{"formula": "CrRuFeAl", "sg": "F-43m", "xc": "PET-OMat-S (machine-learned potential)", "ΔHf [eV atom⁻¹]": -0.23}
{"formula": "La2Pt4InSi3", "sg": "P-4m2, no. 115", "xc": "PET-MAD-S 1.6 (machine-learned potential)", "ΔHf [eV atom⁻¹]": -1.10}
{"formula": "AgIr2Cu21", "sg": "P2/m, no. 10", "xc": "hybrid DFT (HSE06)", "ΔHf [eV atom⁻¹]": 0.07}
{"formula": "W3VS7Te", "sg": "P3m1, no. 156", "case": "FM spin arrangement", "xc": "rev-vdW-DF2", "ΔHf [eV atom⁻¹]": -0.87}
{"formula": "ScCuNiGe2", "sg": "I-4m2, no. 119", "xc": "MACE-MPA-0 (machine-learned potential)", "ΔHf [eV atom⁻¹]": -0.50}
{"formula": "Ti3B2O", "sg": "C2/m", "xc": "RPA@r2SCAN", "ΔHf [eV atom⁻¹]": -1.26}
{"formula": "Sc3CuAu", "sg": "P2/m, no. 10", "xc": "vdW-DF3-opt2", "ΔHf [eV atom⁻¹]": -0.35}
{"formula": "Sc8TeS3", "sg": "I4mm, no. 107", "xc": "DFT (PBEsol)", "ΔHf [eV atom⁻¹]": -1.08}
{"formula": "Ni3Se4", "sg": "R-3m", "xc": "TM", "remark": "doubtful: it includes the strain energy of another functional's geometry", "ΔHf [eV atom⁻¹]": -0.24}
{"formula": "HfPd2O6", "sg": "P-31m, no. 162", "xc": "MACE-MPA-0+D3(BJ) (machine-learned potential)", "ΔHf [eV atom⁻¹]": -1.50}
{"formula": "Hf3B2N", "sg": "P-3m1, no. 164", "xc": "DFT (PBEsol)", "ΔHf [eV atom⁻¹]": -1.02}
{"formula": "MgCd3Zn2Se6", "sg": "Cm", "xc": "DFT (r2SCAN)", "ΔHf [eV atom⁻¹]": -0.88}